DFT results

## MgHgSe2 (P-4m2, No. 115), substitutional chromium on the magnesium site (CrMg)
r²SCAN+rVV10 with HSE06 band edges results
remark: further charges may be stable
(2+/+) double donor level above the valence band: 0.32 eV
(2+/+) double donor level below the conduction band: 1.19 eV
(+/0) donor level above the valence band: 0.90 eV
(+/0) donor level below the conduction band: 0.61 eV

## InAl3As4 (P-43m, No. 215), substitutional vanadium on the indium site
HSE06 results
(0/-) acceptor level above the valence band: 1.56 eV
(0/-) acceptor level below the conduction band: 0.62 eV

## Y0.875Gd0.125TiO3 (Pnma, No. 62), configurationally random alloy
r²SCAN+U results
mixing enthalpy: 0.3 meV/atom
regular-solution coefficient of the mixing energy: 0.012 eV per shared site
spin magnetisation per atom: 0.03 μ_B/atom
crystallographic density D_x: 5.51 g/cm³
deviation from Vegard's law, (V − V_Vegard)/V_Vegard: 0.0 %

## (100)-oriented Cs(C2HO4)(C2H2O4)·2H2O surface (P-1, No. 2), top layer CsH (out of CsH2), then O, from the bulk band edges
r²SCAN+rVV10 results
ionization potential: 6.45 eV

## TiNb2S6 (C2/m, No. 12)
r²SCAN+rVV10 results
exfoliation energy (E_exf): 23.8 meV/Å^2
energy cost per atom of exfoliating a layer: 79 meV/atom
monolayer DOS at E_F: 0.47 per eV per atom
work function of the layer: 5.55 eV
vertical distance between the top and bottom atoms of a layer: 3.06 angstrom

## MgGeTeO6 (P-31c), Ge vacancy, in equilibrium with the phases into which the crystal would decompose
r²SCAN with HSE06 band edges results
formation energy at the VBM for charge state +1: 5.56 eV
formation energy at the VBM for charge state 0: 7.33 eV
formation energy at the VBM for charge state -2: 12.45 eV
formation energy at the VBM for charge state -3: 15.35 eV
formation energy at the VBM for charge state -4: 19.38 eV

## Cd2SnSiAs4 (I-4, No. 82), substitutional phosphorus on the silicon site (PSi)
r²SCAN+rVV10 with HSE06 band edges results
(+/0) donor level above the valence band: 0.91 eV
(+/0) donor level below the conduction band: 0.00 eV

## BaCu4S3 (Cmcm), (010) surface, ending in Ba over 2 S, from the bulk band edges
HSE06 results
ionization potential: 3.07 eV